1. silicon-I, In–vacancy pair (In_Si–V_Si), lowest-energy structure on the migration pathway: HSE (remark: the same calculation in r2SCAN missed its lab check) relaxation volume (charge 0) -12.0 Å³
2. reaction Ru(C6H6)(chd)* + O* → Ru(cyclo[CH2CHCHCHCHCH])(C6H6)* + OH* on Ru(10-15), chd: 1,3-cyclohexadiene: rev-vdW-DF2 C-H distance in the transition state (breaking bond) 1.50 Å, H-O distance in the transition state (forming bond) 1.13 Å, magnitude of the transition state's imaginary frequency (rigid slab) 1066 cm-1, net Bader charge on the adsorbate in the transition state -0.91 e, zero-point correction to the forward barrier -0.09 eV
3. GaAl7N8 [Cm], substitutional Ti on the Ga site (Ti_Ga), alloy with an ordered atomic arrangement: HSE (remark: less sure for a partly filled d or f shell; the host's gap may be too narrow; this method missed its lab check) transition level above valence band (+1/0) 3.52 eV, transition level below conduction band (+1/0) 1.71 eV, transition level above valence band (0/-1) 4.91 eV, transition level below conduction band (0/-1) 0.32 eV
4. one Pt atom on a free-standing trigonal-prismatic (1H) MoS2 monolayer missing two adjacent S atoms from its upper face: rev-vdW-DF2 on r²SCAN+rVV10 geometries (remark: the same calculation in r2SCAN+rVV10 missed its lab check) binding energy (at its deepest site, against the free atom, positive if bound) 5.68 eV, energy relative to the free atom (at the transition state for passing through) -1.42 eV, energy relative to an adatom on the pristine sheet (at its deepest site) -2.59 eV, energy relative to an adatom on the pristine sheet (at the transition state for passing through) 1.66 eV